- Ag3TeSe (space group R32): r2SCAN G-modulus 16 GPa, Young's modulus 43 GPa